First-principles data

crystal & space group & case & functional & remark & result \\
\hline
cluster of 3 Pt atoms on Mo(110) precovered with 0.5 ML of O at threefold sites in a (2×1) pattern & - & lowest energy found, reactions with the surface allowed & r²SCAN+rVV10 & it reacts with the surface, and a lower structure may well be missing & shortest Pt-Pt distance within the cluster 2.73 Å; shortest distance to a surface Mo atom 2.52 Å; net Bader charge on the cluster -1.68 e; net Hirshfeld spin moment on the cluster 0.0 μB; adhesion energy against the free cluster frozen in this shape (positive if bound) 13.47 eV \\
Co adatom at a close-packed Ir(100) step & - & - & transition-state theory on r²SCAN+rVV10 & this method missed its lab check on barriers & rate per path of hopping along the step's foot (25 °C) 1.7 s⁻¹; rate per path of hopping along the step's foot (100 °C) 570 s⁻¹; rate per path of hopping along the step's foot (250 °C) 450000 s⁻¹; rate per path of hopping along the step's foot (400 °C) 1.8e+07 s⁻¹ \\
alpha-alumina & - & chromium substituting for aluminum, charge -2, spin 5/2, about C3 symmetry, nucleus: O with 4 Al at 1.86 to 1.98 Å, 2.99 Å from the atom with the most spin, mean of 3 alike & HSE06 hybrid DFT & - & net p spin on the atom (in its PAW sphere) 0.009 electrons \\
α-quartz SiO2 & P3221 & Hf on Si's site next to Hf on Si's site, charge -1, spin 1/2, about C1 symmetry, nucleus: O with 1 Si at 1.59 Å and 1 Hf at 1.95 Å, 1.95 Å from the atom with the most spin & r²SCAN on HSE06 geometries & in a test radical the isotropic part was over 25% off the all-electron value & isotropic ¹⁷O hyperfine coupling a -20.1 MHz; axial ¹⁷O hyperfine coupling b (A∥ = a + 2b) -2.15 MHz \\
gallium phosphide (GaP) & - & phosphorus interstitial, total magnetization (μB): 0 for q = +1, 1 for q = 0, metastable minimum for q = +1 & r2SCAN meta-GGA & - & mass-weighted displacement ΔQ between the charge states (+1/0) 4.33 amu^½ Å; largest displacement of an atom between the charge states (+1/0) 0.33 Å \\
clean Rh(111) & - & band of the O-C stretch of CH3 bonded to O (one mode per cell) at the reacting site before the step OMe* → O* + CH3* (earlier: OMe is adsorbed alone), 1.0 nm² per periodic cell & rev-vdW-DF2 & not checked against measurements & infrared intensity (per cell, field normal to the surface) 51 km/mol \\
rutile tin dioxide & - & tantalum substituting for tin adjacent to gallium substituting for tin, charge +1, spin 1/2, about Cs symmetry, nucleus: Sn with 6 O at 2.03 to 2.21 Å, 2.21 Å from the atom with the most spin & PBEsol on HSE06 geometries & - & net spin on the atom (in its Voronoi cell) -0.005 electrons \\
ring opening of SiH$_2$(SiH$_2$)$_5$ (an amorphous Si cluster model) by HF$_2$⁻ in aqueous solution at the Si-Si bond of SiH$_2$-SiH$_2$ & - & 3 added explicit waters, c(etchant) = 1 mol/L, along the associative path & PBE0-D3(BJ)/SMD//B3LYP-D4 & this method missed its lab check & Gibbs energy of the reactant complex relative to the separated reactants (25 °C) 28.3 kJ/mol; Gibbs energy of the first transition state relative to the separated reactants (Si-F forms and 2 H transfers, 25 °C) 71.7 kJ/mol; Gibbs energy of the first intermediate relative to the separated reactants (adduct, 25 °C) 61.0 kJ/mol; Gibbs energy of the second intermediate relative to the separated reactants (with the bond broken and a new group on the center, 25 °C) 95.6 kJ/mol; Gibbs energy of the third transition state relative to the separated reactants (2 H transfers, 25 °C) 107.0 kJ/mol; Gibbs energy of the product complex relative to the separated reactants (25 °C) -25.4 kJ/mol \\
clean C54 TiSi$_2$(001) surface & - & C atom (in C6H18HfN3; bonded to 3 H and N; C-N 1.47 Å; one of 5 alike) of reacted HfCp(NMe2)3 (split into C6H18HfN3 (on Si and Ti) and C5H5 (on Ti)), adsorbate coverage of 0.64 per nm² & RPBE ΔSCF on r²SCAN+rVV10 geometries & not checked against measurements; the thin slab distorts; the surface is metastable, as it has a lower form; other products may be lower & core-level C 1s binding-energy shift (relative to C bonded to 3 H and N in gaseous HfCp(NMe2)3, after adding the adsorbate-free surface's work function) -1.49 eV \\
amorphous indium gallium zinc oxide with an atomic ratio of In:Ga:Zn = 1:2:1 & - & Ga atom (bonded to 4 O; 2.85 Å from the defect) at an O vacancy (charge +2; the missing O was bonded to 1 In, 1 Ga and 1 Zn; nearest metals Zn at 2.5 Å, In at 2.8 Å, Ga at 2.9 Å, Ga at 3.2 Å and Zn at 3.3 Å) & LAK on r²SCAN geometries & such values missed their lab check; a learned potential made the glass & quadrupole coupling C_Q of ⁷¹Ga 22.1 MHz \\
ruthenium (Ru) & #194 & ordered substitutional alloy with Ca occupying 1/16 of the Ru sites, charge-neutral Ru$_{15}$Ca cell with P-6m2 symmetry, under [0001] uniaxial tensile stress, remaining stresses zero & r2SCAN meta-GGA & run without spin, though a magnetic state lies lower at the highest stress & volume change (at 15% tensile strain) 8.7 %; volume change (at 17.5% tensile strain) 10.1 %; volume change (at 20% tensile strain) 11.6 % \\
hydroxylated monoclinic HfO2(-111), with 2.3 terminal OH and 2.3 bridging OH per nm² & - & N atom (in C6H18N3Sn; bonded to 2 C and Sn, and to Hf of the surface; one of 2 alike) of the adsorbed product of the step O-H* + Sn(NMe2)4 → O-Sn(NMe2)3* + HNMe2, coverage 0.76 per nm² & r²SCAN on r²SCAN+rVV10 geometries & the product may have lower forms & Bader charge of N (ground state) -1.26 e; Bader charge of N (with the core hole, counting its charge) -1.19 e; adsorbate's gain of Bader electrons with the core hole (which overstates the charge transfer) 0.23; range of the initial-state N 1s shifts over the like atoms (highest less lowest) 0.21 eV \\
Al(CH3CH(CH2)CH3)(Me-amd) adsorbed on Al-terminated Ni2Al3(10-11) & - & Me-amd: N,N'-dimethylacetamidinate & optB88-vdW//rev-vdW-DF2 & the same calculation in rev-vdW-DF2 missed its lab check & formation energy (against Al(s), CH4(g), NH3(g) and H2(g)) 3.12 eV \\
gaseous Se(NH2)(OtBu) & - & name: amido(tert-butoxo)selenium & ωB97M-V//ωB97X-D3(BJ) & - & O 2p share of the extra electron's orbital in the relaxed anion 55 %; Se 4p share of the extra electron's orbital in the relaxed anion 31 %; C 2p share of the extra electron's orbital in the relaxed anion 6 %; root-mean-square radius of the extra electron's orbital in the relaxed anion 2.0 Å \\
O_i near the a-Al$_2$O$_3$/a-In$_3$GaZn$_2$O$_8$ interface & - & 2.7 Å into the amorphous In3GaZn2O8 from interface 1, bonded to 1 In + 1 O + 1 Zn at charge +1, bonded to 2 Ga + 1 In at charge -2 & HISS & one site in one model; shallow levels aren't counted; the defect moves or rebonds away from this site; its depth differs with its charge & stable charge with the Fermi level at the VBM of amorphous In3GaZn2O8 1 e; stable charge with the Fermi level at the CBM of amorphous In3GaZn2O8 -2 e \\
hydroxylated β-Ga$_2$O$_3$(010) with 5.8 terminal and 5.8 bridging OH/nm² & - & reaction O-In(NMe2)2* + H2O → O-In(NMe2)(OH)* + HNMe2 (co-reactant's ligand exchange; following O-H* + In(NMe2)3 → O-In(NMe2)2* + HNMe2; the grafted In is bonded to one O and two OH of the surface), in-plane supercell area 1.37 nm² & r²SCAN+rVV10 & not checked against measurements; other bonds change too & reaction energy (from the separated reactants to the separated products) 0.01 eV; desorption energy of the gaseous product 1.26 eV \\
indium zinc oxide (amorphous, 5 In per 1 Zn) & - & O atom (bonded to 3 In; to 4 In without the defect; 2.61 Å from the defect) at an O vacancy (charge +2; the missing O was bonded to 4 In; nearest metals In at 2.2 Å, In at 2.2 Å, In at 2.4 Å, In at 2.4 Å and In at 3.0 Å) & HSE06 on r²SCAN geometries & such values missed their lab check; a learned potential made the glass & quadrupole coupling C_Q of ¹⁷O 2.96 MHz \\
bare zinc-blende ZnS(110) & - & etch step *ZnBr + HBr(g) → *ZnBr-Br + H (on 1 S), where Br is shared with Zn (HBr splitting its H-Br bond; once the site has reacted with 1 HBr), 1.22 nm² cell & HSE06-D3(BJ)//r²SCAN+rVV10 & not checked against measurements; a higher saddle may lie on the way; the saddle covers only a later part of the step & activation barrier (from the start of the path) 0.51 eV; transition-state energy (relative to the separated reactants) -0.51 eV \\
HF + Sn(OH)(CH$_3$)$_2$(OSn(OH)$_2$(CH$_3$)) → SnF(OH)(CH$_3$)$_2$ + Sn(OH)$_3$(CH$_3$) (in water) & - & undissociated species, c = 1 mol/L, pure H2O as implicit solvent only & LC-ωPBE-D3(BJ)/SMD//B3LYP-D4 & checked against only a few measurements; the continuum hydrates HF too weakly & Gibbs energy of reaction at 25 °C -50.4 kJ/mol \\
gas-phase dissociative ionization e⁻ + SiF2(OSiMe3) → SiF2 + OSiMe3⁺ (rearranged) + 2 e⁻ & - & - & CCSD(T)//ωB97X-D3(BJ) & not checked against measurements & thermochemical threshold energy at 0 K 9.77 eV \\
diamond(111), with one H on each top C atom & - & band of the C-H stretch of CH bonded to three C (5 modes per cell) at the reacting site before the step C-H* + Hf(NMe2)4 → C-Hf(NMe2)3* + HNMe2, 0.9 nm² cell & rev-vdW-DF2 & not checked against measurements & infrared intensity (per cell, field normal to the surface) 65 km/mol \\
2H-molybdenum disulfide & - & iodine substituting for sulfur & DD-RSH-CAM & this method missed its lab check & transition level below conduction band (+1/0) 0.47 eV \\
reactant complex of the gas-phase ligand exchange Ir(Me-amd)(CO)2 + AlCl3 → IrCl(CO)2 + Al(Me-amd)Cl2 & - & singlet; Me-amd: N,N'-dimethylacetamidinate & ωB97M-V//ωB97X-D3(BJ) & not checked against measurements & enthalpy at 298 K relative to the separated reactants -165.1 kJ/mol \\
gaseous Ir(CO)4 & - & name: tetracarbonyliridium & G0W0@ωB97X-D3(BJ)//ωB97X-D3(BJ) & not checked against measurements & binding energy of occupied level 7 (counted from the highest, with levels of like energy grouped) 16.0 eV; binding energy of occupied level 8 (counted from the highest, with levels of like energy grouped) 16.3 eV; binding energy of occupied level 9 (counted from the highest, with levels of like energy grouped) 16.7 eV; binding energy of occupied level 10 (counted from the highest, with levels of like energy grouped) 17.2 eV; binding energy of occupied level 11 (counted from the highest, with levels of like energy grouped) 17.6 eV; binding energy of occupied level 12 (counted from the highest, with levels of like energy grouped) 19.2 eV \\